- InGaZnO₄ in the amorphous state, O atom (neighbours Ga at 1.88 Å (which has 4 O), Zn at 2.03 Å (4 O), In at 2.24 Å (5 O), In at 2.30 Å (5 O); 3.74 Å from the defect) at an O vacancy holding two H (charge +1; as H2; the missing O was bonded to 2 In and 1 Ga; nearest metals In at 2.1 Å, Ga at 2.3 Å, In at 3.0 Å, Ga at 3.7 Å and Ga at 3.8 Å): r2SCAN (remark: a learned potential made the glass; it may ionize in a larger cell; this form is never the stable one in HSE06) integrated s spin density within the atom's PAW sphere 0.007 electrons, l = 1 projected spin population in the atom's PAW augmentation sphere 0.027 electrons